Calculated properties

GaAl3P4 (P-43m), F on P's site, an ordered alloy by r2SCAN with HSE06 band edges (remark: such peaks were too low in GaN) → E$_{em}$ (radiative h⁺ capture, initial charge +1) 0.57 eV